{"compound": "BaFCl", "space_group": "#216", "method": "DFT (LDA)", "lowest optical phonon at the zone centre (negative if imaginary) [cm⁻¹]": 102.1}
{"compound": "antiperovskite PbCa₃O", "space_group": "#221", "method": "DFT (r2SCAN)", "lowest optical phonon at the zone centre (negative if imaginary) [cm⁻¹]": 98.23}
{"compound": "GeWO₅", "space_group": "#107", "method": "PET-OMat-S+D3(BJ) (machine-learned potential)", "lowest optical phonon at the zone centre (negative if imaginary) [cm⁻¹]": -180.0}
{"compound": "tetragonal YOCl", "space_group": "P4/nmm", "system": "+2.25% shear strain between [001] and [100]", "method": "DFT (r2SCAN)", "lowest optical phonon at the zone centre (negative if imaginary) [cm⁻¹]": 98.60, "mean electronic relative permittivity": 3.978, "long-wavelength refractive index (mean over directions)": 1.995}